{"compound": "Ba3Al2Si2", "space_group": "Immm", "method": "DFT (r2SCAN)", "theoretical E_g [eV]": 0.00}